WC gives CsRbNaYCl6 [F-43m] (remark: doubtful: it includes the strain energy of another functional's geometry) a formation energy referenced to the Fm-3m phases of Cs2NaYCl6 and Rb2NaYCl6 of 0.218 meV per atom.